We ran DFT (PBEsol) on BaSrO2 [P4/mmm] and found that its highest phonon frequency at q = 0 for the cell used in the calculation is 274.0 cm⁻¹.
When CaNbNO2 [I4cm] is calculated with HSE06 hybrid DFT, the highest phonon frequency at q = 0 for the cell used in the calculation is 964.5 cm⁻¹.
We ran rVV10 on AuPSeS [P1] and found that its highest phonon frequency at q = 0 for the cell used in the calculation is 600.9 cm⁻¹ and its mixing energy relative to AuPS2 and AuPSe2 in the Cm structure is 4.280 meV/atom.
We ran r2SCAN meta-GGA on AlCoRhNi [Pmmm] (remark: doubtful) and found that its highest phonon frequency at q = 0 for the cell used in the calculation is 362.9 cm⁻¹.
When LiMgLaPd2 [F222] is calculated with PET-MAD-S 1.6 (machine-learned potential), the highest phonon frequency at q = 0 for the cell used in the calculation is 390.9 cm⁻¹ and the mixing energy relative to Mg2LaPd2 and Li2LaPd2 in the I4/mmm structure is -13.77 meV/atom.
We ran r2SCAN meta-GGA on RbKO2 [C2/c] and found that its highest phonon frequency at q = 0 for the cell used in the calculation is 834.0 cm⁻¹.
We ran PET-MAD-S 1.6 (machine-learned potential) on LaYSb [P4/nmm] and found that its highest phonon frequency at q = 0 for the cell used in the calculation is 178.3 cm⁻¹.
When InTe [P-1] is calculated with r²SCAN+D3(BJ), the highest phonon frequency at q = 0 for the cell used in the calculation is 194.1 cm⁻¹.
When InAl3P3As [Amm2] is calculated with r2SCAN meta-GGA, the highest phonon frequency at q = 0 for the cell used in the calculation is 430.1 cm⁻¹.
We ran HSE06 hybrid DFT on InAl3P2As2 [Cmm2] and found that its highest phonon frequency at q = 0 for the cell used in the calculation is 412.1 cm⁻¹.
We ran r2SCAN meta-GGA on Ag2CdGeTe3Se [Cm] and found that its highest phonon frequency at q = 0 for the cell used in the calculation is 239.0 cm⁻¹ and its mixing energy relative to Ag2CdGeTe4 and Ag2CdGeSe4 in the I-42m structure is 6.299 meV/atom.
When Y2VAsO8 [I-4m2] is calculated with DFT (PBEsol), the highest phonon frequency at q = 0 for the cell used in the calculation is 896.0 cm⁻¹, the mixing energy relative to YVO4 and YAsO4 in the I41/amd structure is -0.222 meV/atom, the shear modulus (VRH average) is 53.75 GPa, the E_VRH is 142.6 GPa, the Poisson's ratio (Hill) is 0.327 and the longitudinal sound velocity v_l (polycrystalline) is 6.775 km/s.
When Hf2Zr4Ni3Ru3 [I4/mmm] is calculated with SevenNet-l3i5 (machine-learned potential), the highest phonon frequency at q = 0 for the cell used in the calculation is 195.9 cm⁻¹.
We ran GFN1-xTB (tight binding) on MoWS2Se2 [Cm] (remark: doubtful: it relaxed to a cell whose proportions differ from the given one's by over 8%) and found that its highest phonon frequency at q = 0 for the cell used in the calculation is 404.2 cm⁻¹ and its mixing energy relative to MoSSe and WSSe in the Cm structure is -21.06 meV/atom.
When HgPd2Cu3 [P-3m1] is calculated with PET-OMat-S (machine-learned potential), the highest phonon frequency at q = 0 for the cell used in the calculation is 193.5 cm⁻¹.
We ran r2SCAN meta-GGA on CsTaOBrCl3 [P1] and found that its highest phonon frequency at q = 0 for the cell used in the calculation is 634.2 cm⁻¹ and its mixing energy relative to CsTaOCl4 and CsTaOBr4 in the C2 structure is 4.607 meV/atom.
When KBeBr3 [Cmc21] is calculated with HSE06 hybrid DFT, the highest phonon frequency at q = 0 for the cell used in the calculation is 542.0 cm⁻¹.
When Cd2Zn4SeS5 [P1] is calculated with HSE06 hybrid DFT, the highest phonon frequency at q = 0 for the cell used in the calculation is 317.9 cm⁻¹ and the mixing energy relative to CdZn2Se3 and CdZn2S3 in the Cc structure is 3.547 meV/atom.
We ran HSE06 hybrid DFT on fluorite-type PtAl2 [Fm-3m] and found that its highest phonon frequency at q = 0 for the cell used in the calculation is 307.9 cm⁻¹.
When In2PbCl6 [R3] is calculated with r2SCAN meta-GGA, the highest phonon frequency at q = 0 for the cell used in the calculation is 276.9 cm⁻¹.
We ran MACE-MPA-0 (machine-learned potential) on La2FeMo3C4 [C222] and found that its highest phonon frequency at q = 0 for the cell used in the calculation is 411.4 cm⁻¹.
We ran r2SCAN meta-GGA on MgCuP [P4/nmm] and found that its highest phonon frequency at q = 0 for the cell used in the calculation is 343.9 cm⁻¹.
When K2PtSeS [C2/c] is calculated with r2SCAN meta-GGA, the highest phonon frequency at q = 0 for the cell used in the calculation is 311.4 cm⁻¹ and the mixing energy relative to K2PtSe2 and K2PtS2 in the Immm structure is 7.677 meV/atom.
When AgMgAlTe3 [Cm] is calculated with DFT (PBEsol), the highest phonon frequency at q = 0 for the cell used in the calculation is 328.0 cm⁻¹.